r2SCAN gives HfPt in Pnma an E_f of -1.2 eV/atom. In experiments on HfPt (phase not stated), the formation enthalpy is -226.7 kJ/mol, or -1.175 eV/atom (crystal structure not reported).